{"formula": "ordered GaSe0.75S0.25", "sg": "P3m1", "case": "Zn substitutional on Ga (Zn_Ga) (site 2 of 4), 1/16 substitution", "xc": "r2SCAN+D3(BJ)", "remark": "doubtful: the moment doesn't fit the electron count, so bands are partly filled on this k-mesh", "net spin magnetisation per cell [μ_B]": 0.556, "largest on-site spin moment [μ_B]": 0.030}
{"formula": "Ca2AsCl", "sg": "P3m1", "case": "Ag substitutional on Ca (Ag_Ca) (6-fold site), ε_biaxial = +1.5%, strain plane (0001) in the ordered-cell basis, doping level 1/18", "xc": "hybrid DFT (HSE06)", "remark": "doubtful", "net spin magnetisation per cell [μ_B]": 1}
{"formula": "ordered InSe0.5S0.5", "sg": "P-6m2", "case": "Hg substitutional on In (Hg_In) (next to 1 In and 3 Se), doped with 6.25% mercury", "xc": "DFT-LDA", "remark": "doubtful", "net spin magnetisation per cell [μ_B]": 0.000, "largest on-site spin moment [μ_B]": 0.000}
{"formula": "Ta2O5", "sg": "Pbam", "case": "Cl substitutional on O (Cl_O) (site 1 of 3), 1/20 substitution", "xc": "DFT (PBE)", "net spin magnetisation per cell [μ_B]": 0.945, "largest on-site spin moment [μ_B]": 0.338}
{"formula": "YLaO3", "sg": "P-3m1", "case": "Ba substitutional on La (Ba_La), 1/6 substitution", "xc": "DFT (r2SCAN)", "net spin magnetisation per cell [μ_B]": 1, "largest on-site spin moment [μ_B]": 0.176}
{"formula": "Na3Cl2Br", "sg": "P-6m2", "case": "neutral Na monovacancy (V_Na) (next to 6 Cl), 24 atoms/cell", "xc": "DFT (r2SCAN)", "remark": "doubtful: the moment doesn't fit the electron count, so bands are partly filled on this k-mesh", "net spin magnetisation per cell [μ_B]": 0.778, "largest on-site spin moment [μ_B]": 0.144}
{"formula": "KO4I", "sg": "I41/a", "case": "neutral Cu interstitial, 24-atom cell", "xc": "DFT (PBE)", "net spin magnetisation per cell [μ_B]": 0.997, "largest on-site spin moment [μ_B]": 0.436}
{"formula": "ordered In0.4Al0.6As0.8Sb0.2", "sg": "Cm", "case": "Te substitutional on As (Te_As) (site 4 of 4), 1/12 substitution", "xc": "r2SCAN0", "remark": "doubtful", "net spin magnetisation per cell [μ_B]": 0.000, "largest on-site spin moment [μ_B]": 0.000}